Simulation summary

r2SCAN+rVV10 gives initially bare 4H-SiC(11-20), after adsorbing 18.6 H per nm² (1.07 nm² cell) (remark: a rebuilt layer, which a real surface needn't reach; from a provisional projection) a back-bond strength as mean ICOHP before modification, Si–C bonds that stay intact at surface Si bonding to 1 added H of -8.52 eV and a mean ICOHP of remaining silicon–carbon back bonds after the modification at surface Si attached to 1 added H of -7.11 eV.